## WFe2Al (#123), (110) slab, d_slab = 8.1 Å
PBEsol results
surface energy: 2.7 J m-2

## BaAgSbSe3 (#11), (010) slab, d_slab = 8.5 Å
HSE06 results
remark: doubtful: it includes the strain energy of another functional's geometry
surface energy: 0.3 J m-2

## Ta2VC2 (#166), (11-20) slab, d_slab = 7.7 Å
HSE06 results
remark: doubtful: it includes the strain energy of another functional's geometry
surface energy: 3.6 J m-2

## Pt2CuZn (#139), (100) slab, d_slab = 5.9 Å
PBEsol results
surface energy: 2.0 J m-2

## TaPtNiCu (#119), (100) slab, d_slab = 3.8 Å
EAM (force field) results
surface energy: 2.2 J m-2

## Ba2FeBiO6 (Fm-3m), (110) surface, 8.7 Å film
r2SCAN+rVV10 results
remark: not the ground state; doubtful: it includes the strain energy of another functional's geometry
surface energy: 1.0 J m-2

## TaRu2 (#141), (001) slab, d_slab = 12.0 Å
HSEsol results
remark: doubtful: it includes the strain energy of another functional's geometry
surface energy: 3.1 J m-2

## W6Mo (#139), (101) slab, d_slab = 9.4 Å
r2SCAN results
surface energy: 4.2 J m-2

## Ti2Co3Si (#194), (10-10) slab, d_slab = 4.1 Å
optB88-vdW results
remark: doubtful: it includes the strain energy of another functional's geometry
surface energy: 2.9 J m-2

## La2Rh2Bi (#127), (100) slab, d_slab = 7.7 Å
PBEsol results
surface energy: 1.0 J m-2

## Ag3Br2Cl2 (#2), (100) slab, d_slab = 7.8 Å
r2SCAN results
surface energy: 0.2 J m-2

## YFe2BSi (I4mm), (100) surface, 5.6 Å film
PET-OMat-S (machine-learned potential) results
surface energy: 2.0 J m-2

## ScZrSnC (#186), (11-20) slab, d_slab = 5.0 Å
PET-OMAD-S (machine-learned potential) results
surface energy: 1.8 J m-2

## Au2Zn3 (#43), (100) slab, d_slab = 9.2 Å
r2SCAN+D4 results
surface energy: 1.0 J m-2

## SrMg3Cu (#11), (001) slab, d_slab = 13.7 Å
MACE-MPA-0 (machine-learned potential) results
surface energy: 0.5 J m-2

## ordered Mg0.4Cd0.6Se0.4Te0.6 (#44), (100) slab, d_slab = 6.7 Å
HSE06 results
remark: doubtful: the cells may differ in a second way, such as a distortion that only some of them made, so their differences needn't come from the stated change
surface energy: 0.3 J m-2